Computed values

Calculations on SiH2Cl2 on chlorinated α-Al2O3(0001) (5.1 nm⁻² terminal Cl, 5.1 nm⁻² bridging OH) (molecular adsorption, coverage 0.73 nm⁻²) with r2SCAN+rVV10 yield a nearest nonbonded approach of adsorbate Cl to surface Cl of 3.61 Å, a largest change in silicon-hydrogen bond length on adsorption of -0.001 Å and a largest change in silicon-chlorine bond length on adsorption of 0.000 Å.